DFT results

1. aminated (001) surface of monoclinic HfO2 with 3.8 bridging NH2 and 3.8 bridging OH groups per nm², surface Hf atom (bonded to 5 O and N, and to Cl of the adsorbate; 1.3 Å below the adsorbate-free surface's top heavy atom; one of 2 alike) beside intact adsorbed HfCl4, coverage 0.95 per nm²: r2SCAN+rVV10 (remark: the surface is metastable, as it has a lower form) shortest bond length Hf-O 1.97 Å, longest bond length Hf-O 2.24 Å, bond length Hf-N 2.20 Å, bond length Hf-Cl (to the adsorbate) 3.12 Å